{"compound": "reaction Ti(CH2)* → Ti* + CH2* on Al-terminated γ-TiAl(110)", "method": "r2SCAN+rVV10//rev-vdW-DF2", "remark": "the same calculation in rev-vdW-DF2 missed its lab check; the saddle has no imaginary mode on a rigid slab; the energy of spin polarization is rev-vdW-DF2's; the barrier may be too low, as DFT didn't follow the whole path; the slab's lower magnetic state isn't used", "E_a from the adsorbed reactant [eV]": 1.04}
{"compound": "C₂H₅(ads) → CH₃(ads) + CH₂(ads) on Si-terminated t-MoSi₂(112)", "method": "optB88-vdW//rev-vdW-DF2", "remark": "the same calculation in rev-vdW-DF2 missed its lab check", "E_a from the adsorbed reactant [eV]": 2.56}
{"compound": "reaction MoCp2Cl* → MoCpCl* + (Cp)* on Mo(110)", "method": "optB88-vdW//rev-vdW-DF2", "remark": "the same calculation in rev-vdW-DF2 missed its lab check; further bonds break past the saddle", "E_a from the adsorbed reactant [eV]": 0.34}
{"compound": "surface decomposition of CH₂* to CH* + H* on the Si termination of TiSi₂(111) in the C54 phase", "method": "optB88-vdW//rev-vdW-DF2", "remark": "the same calculation in rev-vdW-DF2 missed its lab check", "E_a from the adsorbed reactant [eV]": 0.68}